Simulation summary

Formula  Symmetry  Method  Result
Na₄GaRh₃S₈  R-3m  r2SCAN meta-GGA  electron DOS mass m_de 1.1 mₑ; CB effective density of states at room temperature 3e+19 per cm³; energy distance from the lowest conduction band to the next 0.09 eV; effective mass of holes 1.6 mₑ; m*_DOS,h 3.8 mₑ; effective density of states in the valence band at room temperature 1.8e+20 per cm³
Ag₉GaS₆  P1  r2SCAN meta-GGA  electron DOS mass m_de 0.12 mₑ; CB effective density of states at room temperature 1e+18 per cm³; energy distance from the lowest conduction band to the next 2.36 eV; effective mass of holes 1.3 mₑ; m*_DOS,h 2.1 mₑ; effective density of states in the valence band at room temperature 7.7e+19 per cm³
Li2PbHgBr6  R3  r²SCAN+rVV10  electron DOS mass m_de 5.8 mₑ; CB effective density of states at room temperature 3.5e+20 per cm³; energy distance from the lowest conduction band to the next 1.76 eV; effective mass of holes 2.1 mₑ; m*_DOS,h 7.5 mₑ; effective density of states in the valence band at room temperature 5.1e+20 per cm³
Sc₃VO₆  R-3  r²SCAN+U  electron DOS mass m_de 11 mₑ; CB effective density of states at room temperature 8.8e+20 per cm³; separation between the lowest conduction band and the next one of the same spin 0.11 eV; spin splitting between the conduction band edges 1.02 eV; effective mass of holes 10 mₑ; m*_DOS,h 10 mₑ
CaPbTeO6  P312  r2SCAN meta-GGA  electron DOS mass m_de 0.43 mₑ; CB effective density of states at room temperature 7.2e+18 per cm³; energy distance from the lowest conduction band to the next 2.78 eV; effective mass of holes 6.3 mₑ; m*_DOS,h 8.9 mₑ; effective density of states in the valence band at room temperature 6.7e+20 per cm³
Sn2P2Se6  Pc  r²SCAN+rVV10  electron DOS mass m_de 1.5 mₑ; CB effective density of states at room temperature 4.6e+19 per cm³; energy distance from the lowest conduction band to the next 0.19 eV; effective mass of holes 0.86 mₑ; m*_DOS,h 1.8 mₑ; effective density of states in the valence band at room temperature 6.2e+19 per cm³
K4BaU3O12  Im-3m  r2SCAN meta-GGA  electron DOS mass m_de 21 mₑ; CB effective density of states at room temperature 2.3e+21 per cm³; energy distance from the lowest conduction band to the next 0.00 eV; effective mass of holes 1.8 mₑ; m*_DOS,h 5.3 mₑ; effective density of states in the valence band at room temperature 3e+20 per cm³
KTcBr6Cl  P1  r²SCAN+rVV10  electron DOS mass m_de 7.4 mₑ; CB effective density of states at room temperature 5e+20 per cm³; separation between the lowest conduction band and the next one of the same spin 0.07 eV; effective mass of holes 5.3 mₑ; m*_DOS,h 6.9 mₑ; effective density of states in the valence band at room temperature 4.6e+20 per cm³